DFT results

Task: estimate the HSE06-D3(BJ)//r2SCAN+rVV10 result for the reaction O-MoOCl3* + H2S → O-MoOCl2(SH)* + HCl (co-reactant's ligand exchange; following O-H* + MoOCl4 → O-MoOCl3* + HCl; the grafted Mo is bonded to one O of the surface) on low-cristobalite SiO₂(101) with 4.9 single silanol groups per square nanometre (1.63 nm² supercell) (remark: not checked against measurements).
Answer: E_ads before reaction (negative = bound) -0.49 eV, net reaction energy including product desorption, from separated reactants to separated products 0.17 eV, ΔE_rxn from the separated reactants to the separated products, at the most favourable site found 0.12 eV, reaction energy excluding product desorption (separated reactants to adsorbed products) -0.11 eV and desorption energy of the gaseous product 0.28 eV

Q: What does HSE06 ΔSCF on r2SCAN geometries give for Au on Ga's site in beta-Ga2O3 in C2/m (charge 0, on the Ga site with 6 O at 1.94 to 2.07 Å, atom: Au with 6 O at 2.00 to 2.49 Å, part of the defect) (remark: such values missed their lab check, which had only other elements; the frozen core may make Au's shifts too large)?
A: The Au 4f core-level shift with respect to Au_Ga in the -2 charge state is 3.41 eV.

Task: estimate the DFT-r2SCAN result for Hf₀.₅Zr₀.₅O₂:Gd (Pca2₁, 6.25% cation-site substitution, 1.56% of O sites vacant for charge balance) ((001)-oriented film at -3% biaxial strain, single Hf₁₅Zr₁₅Gd₂O₆₃ special quasirandom structure) (remark: not checked against measurements).
Answer: unit-cell parameter a 5.126 angstrom, unit-cell dimension along the b axis 4.918 angstrom and lattice constant c 5.215 angstrom

Task: estimate the DFT-r2SCAN result for an O atom (bonded to 2 In and 2 Zn; 3.85 Å from the defect) at interstitial H (charge -1; as a hydroxyl; nearest metals Ga at 2.3 Å, In at 2.4 Å, In at 2.6 Å, Zn at 2.7 Å and In at 2.7 Å) in amorphous InGaZnO_x (In/Ga/Zn molar ratio 4/1/1) (remark: such values missed their lab check; a learned potential made the glass; metals trap two of the electrons, and in HSE06 such forms are almost never as stable as charge +1).
Answer: ¹⁷O C_Q 1.85 MHz and asymmetry parameter of the nuclear quadrupole interaction 0.56

Task: estimate the HISS + transition-state theory with a kT/h prefactor result for the nitrogen dangling bond backed by two silicon atoms in the vicinity of the interface between a nitrided SiO₂ film and (110)-oriented silicon (0.3 Å into the amorphous SiO2 from interface 2, total charge +1, reaction: N-H → bare N + H in a nearby bond) (remark: one path at one site in one model; a carrier stays in the bands, so the reacting atoms have another charge; not checked against measurements).
Answer: log10(kf/s⁻¹) with zero-point energy correction at 125 °C -28.9, log10(kf/s⁻¹) with zero-point energy correction at 400 °C -11.6, log10 of the ZPE-corrected reverse rate constant in s⁻¹ at 125 °C -1.0 and log10 of the ZPE-corrected reverse rate constant in s⁻¹ at 400 °C 4.9

Q: What does rev-vdW-DF2 give for Al(C₂H₅)₂I on the mixed aluminum/scandium-terminated Al₃Sc (111) surface (remark: this method missed its lab check on binding energies; an adsorbate has partly split; some starts fell apart, so it may be short-lived)?
A: The harmonic Gibbs free energy of adsorption at 10 Pa and 200 °C is -0.61 eV, the harmonic Gibbs free energy of adsorption at 10 Pa and 300 °C is -0.33 eV and the harmonic Gibbs free energy of adsorption at 10 Pa and 400 °C is -0.05 eV.

Task: estimate the CCSD(T)//ωB97X-D3(BJ) result for the gas-phase dissociative electron attachment e⁻ + TaMeCl → TaMe⁻ + Cl (remark: not checked against measurements; a ground state's spin is unsure).
Answer: thermodynamic threshold energy at 0 K 4.08 eV

Q: What does r2SCAN+rVV10 give for the reaction C5H7O2* + H* → Hacac at a full inhibitor layer of acetylacetone (enol) (bound by Hacac + OH* → C5H7O2* + H2O; 2.0 per nm²) on amorphous TiO₂ surface with an OH density of 4.1 nm⁻² (surface cell area 1.46 nm²) (remark: one patch of a glass that a learned potential made)?
A: The dTS(H–O) of the bond formed in the reaction is 1.26 angstrom, the dTS(O–H) of the bond cleaved in the reaction is 1.14 angstrom, the O-Ti interatomic distance at the TS geometry (shorter of two bonds broken in the reaction) is 1.92 angstrom, the oxygen–titanium distance in the transition state for the longer of the two such bonds broken in the reaction is 3.16 angstrom, the lower limit of the transition-state imaginary frequency is 153 cm-1 and the ΔE_ZPE‡ is -0.12 eV.

Q: What does r2SCAN+rVV10 give for Al-doped monoclinic ZrO₂ (P21/c) with Al on 6.25% of cation sites and charge-compensating vacancies on 1.56% of O sites (film constrained in plane to the (001) net of the polar phase, biaxially strained by -2%, own lowest-energy orientation, alloy modeled by one Zr₃₀Al₂O₆₃ SQS)?
A: The average QTAIM atomic charge of Al is 2.59 e, the average QTAIM atomic charge of Zr is 2.67 e and the average QTAIM atomic charge of O is -1.36 e.

Q: What does rev-vdW-DF2 give for an adlayer of Me-amd on Si-terminated NiSi2(111) (1.54 nm² cell, Me-amd: N,N'-dimethylacetamidinate) (remark: not checked against measurements; at best metastable in rev-vdW-DF2; a forced packing, past saturation)?
A: The average formation energy ΔE_form per adsorbed species at 4.6 adsorbates/nm², with gaseous CH₄, NH₃ and H₂ as references is 4.25 eV.

Task: estimate the LAK result for a metal–insulator–metal stack of a-SiO₂ between Ru(0001) electrodes, with 1.1 more O atoms per nm² (at interface 2) (remark: one small model of the interface; the same calculation in HSE06 failed its lab check).
Answer: conduction band offset between the metal Fermi level and the oxide, E_CBM − EF 2.71 eV

Q: What does LAK on r2SCAN geometries give for a Ga atom (neighbours O at 1.84, 1.84, 1.85 and 1.91 Å; nearest metal Ga at 3.12 Å; 4.7 Å from the defect) at an O vacancy (charge +1; the missing O was bonded to 2 Ga and 1 Zn; nearest metals Ga at 1.6 Å, Zn at 2.6 Å, Ga at 2.7 Å, Ga at 3.1 Å and Zn at 3.2 Å) in amorphous Ga-Zn oxide (Ga:Zn = 1:1) (remark: a learned potential made the glass; this form is never the stable one in HSE06)?
A: The s-orbital spin population in the atom's PAW sphere is 0.001 electrons, the p component of the local spin magnetization in the PAW sphere is 0.001 electrons and the atomic d spin population ρd within the PAW radius is 0.001 electrons.

Task: estimate the HSE06 ΔSCF result for an added F atom (bonded to 2 Al at 1.89 to 1.90 Å and 1 In at 2.40 Å; 0.7 Å into the amorphous Al2O3 from the interface) at an O vacancy with added 2 F (charge 0; 0.5 Å into the amorphous Al2O3 from the interface) in a stack of amorphous Al2O3 on amorphous InGaZnO4 (remark: atoms' shifts narrowly missed their lab check; one small model of the interface; includes a wider rearrangement of the stack; atoms move off their sites).
Answer: ECL(F 1s) − E_VBM(a-InGaZnO₄) on a binding-energy scale calibrated to one measured line 683.35 eV

Q: What does r2SCAN+rVV10 give for TiCl₄ on the wurtzite ZnO (101̄0) surface, bare (coverage 0.75 × 10¹⁴ cm⁻², molecular state) (remark: at best metastable, as a reacted form is lower in r2SCAN+rVV10)?
A: The length of the shortest adsorbate-to-surface Cl-Zn bond is 2.29 angstrom, the length of the shortest adsorbate-to-surface Ti-O bond is 1.87 angstrom and the largest Δd(Ti-Cl) on adsorption is 0.346 angstrom.

Task: estimate the HSE06 on r2SCAN geometries result for an extra magnesium atom in amorphous SiO₂ with an OH content of one group per six Si atoms (defect charge +2, ensemble average over cells) (remark: not checked against measurements; the glass is a bond-switching model; a lower path may be missing).
Answer: energy barrier to migrate 10 Å from the most stable site 1.81 eV

Task: estimate the transition-state theory on HSE06-D3(BJ)//r2SCAN+rVV10 result for the reaction Mo(CO)6 → Mo(CO)5* + CO at a full inhibitor layer of 2,2,6,6-tetramethyl-3,5-heptanedione (enol) (bound by Hthd + OH* → C11H19O2* + H2O; 1.8 per nm²) on amorphous Al₂O₃ surface with an OH density of 7.2 nm⁻² (at a gas pressure of 10 Pa, in a 1.11 nm² simulation cell) (remark: not checked against measurements; a structure isn't fully relaxed; from a constrained structure, not a true saddle; one patch of a glass that a learned potential made; the slab has a lower form; with estimated vibrations).
Answer: log10[k(250 °C)/s⁻¹] for the adsorbed precursor state reacting -36.9